DFT results

| crystal | system | theory | Sc-O Wiberg bond order (bond to the leaving group) | intrinsic atomic orbital charge on the central Sc [e] | intrinsic atomic orbital charge on the leaving O [e] |
|---|---|---|---|---|---|
| TS for cleavage of the Sc-O bond of the Sc2O3 cluster model ScCl2(H2O)-OSc(OH)2(H2O) by acid hydrolysis with aqueous H3O⁺ | 3 further explicit waters, etchant at 1 mol/L, hydrolysis; at this point: Sc-O breaks | ωB97M-V/SMD//B3LYP-D4 | 0.06 | 1.20 | -0.83 |